Ca₂Ta₂O₇ (Fd-3m, no. 227) was studied in r²SCAN, where its fixed-lattice el-ph contribution to dE_g/dT at room temperature equals -0.65 meV/K, its electron-phonon zero-point renormalization of the band gap (fixed lattice) equals -536 meV and its electron-phonon renormalization of the band gap at room temperature (fixed lattice) equals -632 meV.

Within r²SCAN+rVV10, Ag₂CdSnTe₃S (Cm, no. 8) is found to have a distance to the convex hull of 53 meV atom⁻¹, an energy of cohesion of 2.98 eV per atom, a D_calc of 5.83 g/cc and a ΔHf (incl. SOC) of -0.258 eV per atom.